DFT results

r²SCAN predicts that VMoF6 (P4/mmm) (remark: doubtful: two programs disagree under PBEsol) has an a-axis lattice constant of 5.631 angstrom, a lattice parameter c of 3.991 angstrom, a mean nearest-neighbour (NN) spacing of 1.979 angstrom and an average nearest-neighbor distance around V (CN = 6) of 1.978 angstrom.
r²SCAN gives chromium at the tungsten position (site 2 of 3) in MoNbW6 (No. 65) (1 out of 24) an a-axis lattice constant of 6.339 angstrom, a cell length b of 8.980 angstrom, a lattice parameter c of 4.488 angstrom, an average distance from the dopant site to its 8 nearest neighbors of 2.722 angstrom and a lattice volume change on a per-atom basis of -0.725 %.
r²SCAN predicts that silicon at the indium position (8-fold site) in In9Mg2Sr3 (No. 12) (1 out of 18) has an a-axis lattice constant of 15.17 angstrom, a cell length b of 10.99 angstrom, a lattice parameter c of 4.815 angstrom, an average distance from the dopant site to its 8 nearest neighbors of 3.085 angstrom and a lattice volume change on a per-atom basis of -1.277 %.
r²SCAN predicts that chlorine at the sulfur position in Hg2LiS4Tl (No. 121) (1 out of 16) has an a-axis lattice constant of 5.868 angstrom, a lattice parameter c of 11.74 angstrom, an average distance from the dopant site to its 4 nearest neighbors of 2.767 angstrom and a lattice volume change on a per-atom basis of 1.526 %.
r²SCAN gives N substituting for As in SC16 GaAs (Pa-3) (1 in 16) an a-axis lattice constant of 6.877 angstrom, an average distance from the dopant site to its 4 nearest neighbors of 2.058 angstrom and a lattice volume change on a per-atom basis of -3.699 %.
r²SCAN predicts that tellurium at the antimony position in Al2In2P3Sb (No. 160) (1 out of 4) has an a-axis lattice constant of 4.101 angstrom, a lattice parameter c of 41.17 angstrom, an average distance from the dopant site to its 4 nearest neighbors of 2.794 angstrom and a lattice volume change on a per-atom basis of -0.145 %.
r²SCAN predicts that Al3In4N7 (No. 119) has an a-axis lattice constant of 3.324 angstrom and a lattice parameter c of 33.34 angstrom.
r²SCAN gives tin at the aluminum position (6-fold site) in a sheet of aluminum sulfide (1 out of 8) an a-axis lattice constant of 3.661 angstrom, a cell length b of 5.965 angstrom, a separation of the outermost nuclei along the surface normal of 6.948 angstrom, an average distance from the dopant site to its 6 nearest neighbors of 2.667 angstrom and a relative variation of the area per atom of 3.385 %.
r²SCAN gives F substituting for O (6-fold site) in La2CuO4 (Cmce) (1 in 16) an a-axis lattice constant of 5.324 angstrom, a cell length b of 13.09 angstrom, a lattice parameter c of 5.586 angstrom, an average distance from the dopant site to its 2 nearest neighbors of 2.009 angstrom and a lattice volume change on a per-atom basis of 2.100 %.
PBEsol gives a (111)-oriented slab of Rh3Ti (ca. 13 Å thick) an a-axis lattice constant of 5.373 angstrom, a mean nearest-neighbour (NN) spacing of 2.602 angstrom and a separation of the outermost nuclei along the surface normal of 10.88 angstrom.
r²SCAN predicts that CrNi6Sb (No. 123) has an a-axis lattice constant of 3.623 angstrom and a lattice parameter c of 7.176 angstrom.
r²SCAN gives MoNbV2 (No. 123) an a-axis lattice constant of 3.088 angstrom and a lattice parameter c of 6.281 angstrom.
r²SCAN gives ordered ZnS0.25Te0.75 (No. 160) an a-axis lattice constant of 4.207 angstrom and a lattice parameter c of 41.11 angstrom.
PBEsol predicts that bismuth at the tin position in stannite Cu2HgSnTe4 (1 out of 4) (remark: doubtful: the k-mesh, or the interpolation on it, may be too coarse) has an a-axis lattice constant of 6.246 angstrom and a lattice parameter c of 12.25 angstrom.
r²SCAN gives BiTi6Zn (No. 200) an a-axis lattice constant of 5.174 angstrom.
r²SCAN predicts that Ag2Au10La (No. 2) has an a-axis lattice constant of 5.587 angstrom, a cell length b of 7.228 angstrom and a lattice parameter c of 7.270 angstrom.
r²SCAN gives Bi substituting for Sb in BaSrAgSb (F-43m) (1 in 8) an a-axis lattice constant of 8.153 angstrom, an average distance from the dopant site to its 8 nearest neighbors of 3.561 angstrom and a lattice volume change on a per-atom basis of 0.449 %.
PBEsol gives La2MnPd3Sb4 (C222) (remark: not the ground state) an a-axis lattice constant of 6.443 angstrom, a cell length b of 6.459 angstrom and a lattice parameter c of 10.72 angstrom.
r²SCAN gives O5PPdSr (No. 15) an a-axis lattice constant of 6.445 angstrom, a cell length b of 10.49 angstrom and a lattice parameter c of 6.734 angstrom.
r²SCAN gives M-type lutetium tantalate (No. 15) an a-axis lattice constant of 6.917 angstrom, a cell length b of 10.83 angstrom, a lattice parameter c of 5.025 angstrom and an angle β between the conventional lattice vectors a and c of 131.0 deg.
PBEsol predicts that indium at the cobalt position in full-Heusler Co2FeSi (1 out of 16) has an a-axis lattice constant of 5.609 angstrom, an average distance from the dopant site to its 8 nearest neighbors of 2.576 angstrom and a lattice volume change on a per-atom basis of 3.221 %.
PBEsol gives fluorine at the oxygen position (site 1 of 2) in Na5NpO6 (No. 12) (1 out of 18) an a-axis lattice constant of 5.797 angstrom, a cell length b of 9.983 angstrom, a lattice parameter c of 5.733 angstrom, a mean shortest interatomic distance from the doping site of 2.326 angstrom and a lattice volume change on a per-atom basis of 0.394 %.
r²SCAN gives sulfur at the arsenic position (next to 2 B) in As4BGaIn2 (No. 25) (1 out of 16) an a-axis lattice constant of 4.067 angstrom, a cell length b of 7.915 angstrom, a lattice parameter c of 5.731 angstrom, an average distance from the dopant site to its 2 nearest neighbors of 2.249 angstrom and a lattice volume change on a per-atom basis of 0.665 %.
PBEsol gives Ga substituting for Al in MnAl (P4/mmm) (25% Ga) an a-axis lattice constant of 2.710 angstrom, a lattice parameter c of 3.470 angstrom, an average distance from the dopant site to its 12 nearest neighbors of 2.627 angstrom and a lattice volume change on a per-atom basis of -0.060 %.
PBEsol gives Al substituting for Co (site 4 of 4) in MnFe2Co2 (P3m1) (6.25% Al) (remark: doubtful) an a-axis lattice constant of 2.446 angstrom, a lattice parameter c of 19.59 angstrom, an average distance from the dopant site to its 12 nearest neighbors of 2.468 angstrom and a lattice volume change on a per-atom basis of 1.603 %.
r²SCAN gives niobium at the zirconium position in CInZr3 (No. 221) (with 8.33% niobium) an a-axis lattice constant of 4.548 angstrom and a lattice volume change on a per-atom basis of -1.285 %.
r²SCAN gives zinc at the gallium position (next to 1 N) in Al6Ga2N7P (No. 156) (with 25% zinc) an a-axis lattice constant of 3.171 angstrom, a lattice parameter c of 21.07 angstrom, a mean shortest interatomic distance from the doping site of 1.951 angstrom and a lattice volume change on a per-atom basis of -0.789 %.
r²SCAN gives Cs4CuRbSb2 (No. 166) an a-axis lattice constant of 6.453 angstrom and a lattice parameter c of 29.43 angstrom.
r²SCAN gives gold at the silicon position in β-NaFeO2-type magnesium silicon nitride (with 12.5% gold) an a-axis lattice constant of 5.377 angstrom, a cell length b of 6.480 angstrom, a lattice parameter c of 5.061 angstrom, an average distance from the dopant site to its 4 nearest neighbors of 2.100 angstrom and a lattice volume change on a per-atom basis of 3.986 %.
r²SCAN gives Li substituting for Mg (site 1 of 2) in Mg2CoWO6 (R3) (1 in 8) an a-axis lattice constant of 5.106 angstrom, a lattice parameter c of 13.82 angstrom, an average distance from the dopant site to its 6 nearest neighbors of 2.162 angstrom and a lattice volume change on a per-atom basis of -1.093 %.
r²SCAN predicts that Bi2OS2 (Cmc21) has an a-axis lattice constant of 3.924 angstrom, a cell length b of 15.40 angstrom and a lattice parameter c of 7.520 angstrom.
r2SCAN+D3(BJ) predicts that InGa7Se5S3 (P1) has an a-axis lattice constant of 3.725 angstrom, a cell length b of 6.449 angstrom and a lattice parameter c of 16.41 angstrom.